## polar orthorhombic Pca2₁ Hf<sub>0.5</sub>Zr<sub>0.5</sub>O<sub>2</sub> with an O vacancy at the 180° domain wall on (110), with the tetragonal pattern reversed and the polar layers in register, cations ordered in planes that alternate along c, charge 0, defect at (0.25, 0.75, 0.25) of the non-polar parent's cell, 3-fold O site, one defect per 74 Å² of wall, wall moving with oxygen crossing the cation plane
LDA on r2SCAN+rVV10 geometries results
remark: not checked against measurements; depends on the cell's width
domain-wall step barrier through the defect, easier direction: 0.221 eV
energy barrier for the DW to step through the point defect, hard direction of motion: 0.454 eV
overall activation energy for the domain wall to cross the defect, easier direction: 0.549 eV
overall barrier to wall passage through the defect, higher-barrier direction: 0.550 eV
clean-wall barrier for an equal wall area: 0.257 eV

## Sr dopant on the Zr site at the 180° (010) domain wall in orthorhombic Pca2_1 ZrO<sub>2</sub>, with the tetragonal pattern kept and the polar layers in register, charge -2, defect at (0, 0, 0) of the non-polar parent's cell, one defect per 54 Å² of wall, wall moving with oxygen staying in its cation tetrahedron
HSE06 on r2SCAN+rVV10 geometries results
remark: not checked against measurements; the periodic cell distorts the wall's potential step; the wall slides freely from some places; uncorrected for its images' field, which can attract the wall
domain-wall step barrier through the defect, easier direction: 0.104 eV
energy barrier for the DW to step through the point defect, hard direction of motion: 0.112 eV
overall activation energy for the domain wall to cross the defect, easier direction: 0.244 eV
overall barrier to wall passage through the defect, higher-barrier direction: 0.255 eV